First-principles data

the Hf3RhCo2 (100) surface [Cmmm, No. 65] (9.0 Å thick) was studied in DFT-PBEsol, where its work function equals 3.96 eV.